HSE06@PBE predicts that tungsten molybdenum telluride (WMo3Te8) (space group P-6m2, hexagonal) (uniaxial strain ε = +1% along [0001]) has a calculated smallest direct gap of 1.489 eV.
PBEsol gives NbO8Si2Y (space group I-4m2, tetragonal) a volume of 11.0 Å³ per atom.
WC gives titanium vanadium oxide (TiVO4) (space group Cmmm, orthorhombic) a calculated band gap of 0.00 eV.
r2SCAN gives AsK2O6Ta (space group Fm-3m, cubic) a formation energy of -2.17 eV per atom.
PBE gives O6Pb2SbSc (space group P4/mmm, tetragonal) (+3.6% biaxial strain parallel to (100), zero out-of-plane strain) a calculated smallest direct gap of 1.906 eV.
PBE0@PBE gives molybdenum tungsten oxide (MoWO6) (space group P4mm, tetragonal) (ε_biax = -1.6% in the (001) plane) a calculated band gap of 2.34 eV.
PBE gives SOD-MgO (ε_biax = -3% in the (001) plane) a lowest optical phonon at the zone centre (negative if imaginary) of 170.0 cm⁻¹ and a mean electronic relative permittivity of 2.585. In the lab, unstrained MgO (Fm-3m) shows an electronic permittivity of 3 (square of refractive index).
r2SCAN predicts that a free-standing 2D crystal of Mo2S3Se (remark: doubtful) has an electron affinity of 3.85 eV.